Simulation summary

formula, symmetry, system, method, volume [Å³ per atom]
wurtzite AlP, -, -, PET-MAD-S 1.6+D3(BJ) (machine-learned potential), 20.3
Heusler HfPd2Al, "Fm-3m, no. 225", P = 4 GPa, DFT-PBEsol, 15.6